Computed values

- MoZrHf<sub>2</sub>O<sub>8</sub> (Pmm2, no. 25): PET-OMat-S (machine-learned potential) softest optical mode frequency at q = 0 (negative if unstable) 53.89 cm-1
- NiSi2 (Fm-3m), -2% uniaxial strain along [110]: PET-MAD-S 1.6 (machine-learned potential) softest optical mode frequency at q = 0 (negative if unstable) 320.1 cm-1
- GaCuO<sub>2</sub> (P4mm, no. 99): LDA softest optical mode frequency at q = 0 (negative if unstable) 103.0 cm-1
- InBPSb (Pmm2, no. 25): LDA softest optical mode frequency at q = 0 (negative if unstable) 53.86 cm-1
- SnSi3 (P-4m2): PBE softest optical mode frequency at q = 0 (negative if unstable) 97.98 cm-1
- Al<sub>2</sub>NP (P3m1, no. 156), pressurized to 15 GPa: PBE softest optical mode frequency at q = 0 (negative if unstable) 139.1 cm-1
- V<sub>2</sub>CSi (R-3m, no. 166), in the unit cell of Nb<sub>2</sub>CSi: PET-OMat-S (machine-learned potential) softest optical mode frequency at q = 0 (negative if unstable) 70.07 cm-1
- chalcopyrite GaCuTe<sub>2</sub> (I-42d, no. 122), (001) biaxial strain, ε = -0.8%: PBE softest optical mode frequency at q = 0 (negative if unstable) 55.75 cm-1
- CdPbSSe (P4/mmm, no. 123): SevenNet-l3i5 (machine-learned potential) softest optical mode frequency at q = 0 (negative if unstable) -87.19 cm-1
- SbInSe2Te, sheet, +0.5% biaxial strain in its plane: PBE+D3 softest optical mode frequency at q = 0 (negative if unstable) 15.70 cm-1
- Al<sub>6</sub>CuPt<sub>2</sub> (I4/mmm, no. 139), (001) biaxial strain, ε<sub>∥</sub> = +1.5%, ε<sub>⊥</sub> = 0: PBE softest optical mode frequency at q = 0 (negative if unstable) 82.11 cm-1
- Pd<sub>3</sub>La (Pm-3m, no. 221), in the unit cell of ScPd<sub>3</sub>: MACE-MPA-0 (machine-learned potential) softest optical mode frequency at q = 0 (negative if unstable) 117.0 cm-1